We ran HSE on CaSc2O4 in Fd-3m and found that its calculated band gap is 5.6 eV.

We ran HSE on Ra2SnO4 in I4/mmm, #139 and found that its calculated band gap is 3.9 eV.

We ran GGA-PBEsol on 3R-AgNiO2 in R-3m and found that its calculated band gap is 0.0 eV.

We ran r²SCAN on HoRh2P2 in P4/nmm, #129 (remark: 4f levels left out) and found that its calculated band gap is 0.0 eV.